{"compound": "Ti-decorated bcc Mo Σ3(110) twist GB", "system": "one solute atom per 0.84 nm²", "method": "GGA-PBEsol", "remark": "the same calculation in r2SCAN missed its lab check", "minimum segregation energy over all sites, relative to a substitutional site in bulk Mo (negative if bound) [eV]": 0.12}